Simulation summary

[PBEsol] LaMnFeSi2 [I-4m2]: N(E) within ~0.4 eV of E_F = 0.765 states/eV per atom, near-E_F spin polarization = -27.89 %, highest spin magnetic moment among all atomic sites = 2.136 μB
[N12] A15 V3Ir [Pm-3n], Zr substituting for V, 1 in 24: N(E) within ~0.4 eV of E_F = 0.891 states/eV per atom
[PBEsol] indium bismuthide [No. 129], substitutional Mn impurity at the In site, 1 out of 16 (remark: doubtful: it relaxed to a cell whose proportions differ from the given one's by over 8%): N(E) within ~0.4 eV of E_F = 0.385 states/eV per atom, near-E_F spin polarization = 0.06 %, total spin moment m_s of the cell = 4.543 μB, highest spin magnetic moment among all atomic sites = 4.225 μB
[HSE06] NbW₇ [No. 123], substitutional Cr impurity at the Nb site, 1 out of 4: N(E) within ~0.4 eV of E_F = 0.307 states/eV per atom
[PBEsol] Gd₃Ag₃Si₂Ge [No. 189]: N(E) within ~0.4 eV of E_F = 0.314 states/eV per atom, near-E_F spin polarization = -24.94 %, highest spin magnetic moment among all atomic sites = 6.997 μB, enthalpy of mixing ΔH_mix from the P6̄2m end members GdAgSi and GdAgGe = 2.147 meV per atom
[PBEsol] Ta₃W₃Mo [No. 8], neutral missing Ta atom (site 1 of 3), 28-atom host supercell: N(E) within ~0.4 eV of E_F = 0.660 states/eV per atom
[HSE06] La₂Pt₃AgSi₄ [No. 115], neutral Si antisite on the Pt site (5-fold site), 40-atom host supercell: N(E) within ~0.4 eV of E_F = 0.310 states/eV per atom
[r2SCAN] HfZrGe₂ [No. 26], substitutional Pb impurity at the Ge site (next to 2 Ge, 4 Hf and 3 Zr), 1 out of 16: N(E) within ~0.4 eV of E_F = 0.293 states/eV per atom